With r2SCAN+rVV10, we obtain for KNaAu2Se2 in P21/m, #11 a magnetization M of 0.0 Bohr magnetons per atom.
With r2SCAN, we obtain for YHf2Os3 in P4/mmm, #123 a magnetization M of 0.0 Bohr magnetons per atom.
Calculations on LiCaSiB7 in Pmc21, #26 with r2SCAN yield a magnetization M of 0.0 Bohr magnetons per atom.
With PBE, we obtain for LiCaSb in Pnma, #62 a magnetization M of 0.0 Bohr magnetons per atom.
With r2SCAN+U+rVV10, we obtain for V2O2(OH)3 in Cm, #8 a magnetization M of 0.3 Bohr magnetons per atom.
Calculations on KLuMnSe3 in Cmcm, #63 with r2SCAN+rVV10 yield a magnetization M of 0.0 Bohr magnetons per atom.
Calculations on KMgTlAs2 in I-4m2, #119 with HSEsol yield a magnetization M of 0.0 Bohr magnetons per atom.
Calculations on K2NaLi(O2)2 in C2, #5 with r2SCAN yield a magnetization M of 0.0 Bohr magnetons per atom.
With r2SCAN, we obtain for Li3PtGe in P-6, #174 a magnetization M of 0.0 Bohr magnetons per atom.
With r2SCAN, we obtain for CaPt(CN)2 in P-3m1, #164 a magnetization M of 0.0 Bohr magnetons per atom.
Calculations on Co3In2Sn in P6/mmm, #191 with PBEsol (remark: the magnetic order is undecided) yield a magnetization M of 0.3 Bohr magnetons per atom.
Calculations on CaHgSi in P63/mmc, #194 with r2SCAN+rVV10 yield a magnetization M of 0.0 Bohr magnetons per atom.
Calculations on Cu2Ni2CoO5 in C2/m, #12 with r2SCAN+U yield a magnetization M of 0.0 Bohr magnetons per atom.
Calculations on AuTeCl in P21/m, #11 with r2SCAN+D4 yield a magnetization M of 0.0 Bohr magnetons per atom.
Calculations on Ba3PBr3 in Pmmm, #47 with r2SCAN yield a magnetization M of 0.0 Bohr magnetons per atom.
Calculations on BaPd2As2 in C2/m, #12 with r2SCAN yield a magnetization M of 0.0 Bohr magnetons per atom.
With PBE, we obtain for K2CaVCl6 in P21/c, #14 a magnetization M of 0.0 Bohr magnetons per atom.
With r2SCAN, we obtain for CeYb4O5 in I4/m, #87 a magnetization M of 0.1 Bohr magnetons per atom.
Calculations on SrVOF5 in P1, #1 with r2SCAN+rVV10 yield a magnetization M of 0.0 Bohr magnetons per atom.
With PBE, we obtain for monoclinic potassium hexaiodotellurate a magnetization M of 0.0 Bohr magnetons per atom.
Calculations on Ca3ZnCr8O16 in P-4m2, #115 with r2SCAN+U yield a magnetization M of 0.0 Bohr magnetons per atom.
With r2SCAN+rVV10, we obtain for Fr2MgSnTe4 in I-42m a magnetization M of 0.0 Bohr magnetons per atom.
Calculations on NpMn2Si2 in I4/mmm, #139 with r2SCAN yield a magnetization M of 0.0 Bohr magnetons per atom.
Calculations on NaBaVO4 in P3m1 with r2SCAN+rVV10 yield a magnetization M of 0.0 Bohr magnetons per atom.